Simulation summary

Calculations on Mn2Pd (Cmmm) with r2SCAN meta-GGA yield a density of 8.09 g/cm3, an E_hull (compound itself excluded from the hull) of 29 meV atom⁻¹, a cohesive energy of the solid of 3.85 eV atom⁻¹ and a DOS(EF) of 0.33 per eV per atom. Calculations on CrP2O7 (P21) with r2SCAN+U yield a density of 3.19 g/cm3 and an E_hull (compound itself excluded from the hull) of 44 meV atom⁻¹. With r2SCAN meta-GGA, we obtain for ZrSnGe2 (C2/m) a density of 7.08 g/cm3, an E_hull (compound itself excluded from the hull) of 66 meV atom⁻¹, a cohesive energy of the solid of 4.58 eV atom⁻¹ and a DOS(EF) of 0.29 per eV per atom. Measurements on Cu2S (P43212) find a density of 5.93 g/cm³ (tetragonal, quenched high-pressure form, specific gravity). Measurements on Cu2S (phase not stated) find a cohesive energy of 3.55 eV per atom (heats of formation). Calculations on Cu2S (P43212) with r2SCAN+rVV10 yield a density of 6.14 g/cm3 and a cohesive energy of the solid of 3.98 eV atom⁻¹. Calculations on Y2BiNiO6 (P1) with r2SCAN+U+rVV10 yield a density of 6.64 g/cm3 and an E_hull (compound itself excluded from the hull) of 76 meV atom⁻¹. With r2SCAN meta-GGA, we obtain for TiGe2O6 (C2/c) a density of 4.15 g/cm3, an E_hull (compound itself excluded from the hull) of 51 meV atom⁻¹ and a cohesive energy of the solid of 5.55 eV atom⁻¹. Calculations on SnSi6 (P21/m) with r2SCAN meta-GGA yield a density of 3.07 g/cm3, an E_hull (compound itself excluded from the hull) of 45 meV atom⁻¹, a cohesive energy of the solid of 4.42 eV atom⁻¹ and a DOS(EF) of 0.07 per eV per atom. Calculations on ZrWTe4 (P-1) with r2SCAN+rVV10 yield a density of 7.66 g/cm3, an E_hull (compound itself excluded from the hull) of 40 meV atom⁻¹, a cohesive energy of the solid of 4.61 eV atom⁻¹ and a DOS(EF) of 0.32 per eV per atom. With r2SCAN+rVV10, we obtain for La3As4 (P-1) a density of 5.90 g/cm3, an E_hull (compound itself excluded from the hull) of 49 meV atom⁻¹, a cohesive energy of the solid of 5.10 eV atom⁻¹ and a DOS(EF) of 0.05 per eV per atom. With r2SCAN meta-GGA, we obtain for Fe3RhAl4 (P4/mmm) a density of 6.14 g/cm3, an E_hull (compound itself excluded from the hull) of 40 meV atom⁻¹, a cohesive energy of the solid of 4.66 eV atom⁻¹ and a DOS(EF) of 0.26 per eV per atom. With r2SCAN meta-GGA, we obtain for Sr3RuSb3 (P3m1) a density of 5.00 g/cm3, an E_hull (compound itself excluded from the hull) of 82 meV atom⁻¹, a cohesive energy of the solid of 3.68 eV atom⁻¹ and a DOS(EF) of 0.17 per eV per atom. With rev-vdW-DF2, we obtain for Sn2Te2S (R-3m) a density of 6.09 g/cm3 and a DOS(EF) of 0.404 per eV per atom. With r2SCAN meta-GGA, we obtain for LiZnGaN2 (P63mc) a density of 5.18 g/cm3, an E_hull (compound itself excluded from the hull) of 78 meV atom⁻¹ and a cohesive energy of the solid of 3.51 eV atom⁻¹. Calculations on ZrNO4 (P-1) with r2SCAN+rVV10 yield a density of 3.90 g/cm3, an E_hull (compound itself excluded from the hull) of 51 meV atom⁻¹ and a cohesive energy of the solid of 5.67 eV atom⁻¹. Calculations on Sc4Mg3Ag3 (Cmmm) with r2SCAN meta-GGA yield a density of 4.59 g/cm3, an E_hull (compound itself excluded from the hull) of 35 meV atom⁻¹, a cohesive energy of the solid of 3.13 eV atom⁻¹ and a DOS(EF) of 0.76 per eV per atom. With r2SCAN+U, we obtain for BaNi2Cl6 (P-1) a density of 3.11 g/cm3 and an E_hull (compound itself excluded from the hull) of 30 meV atom⁻¹.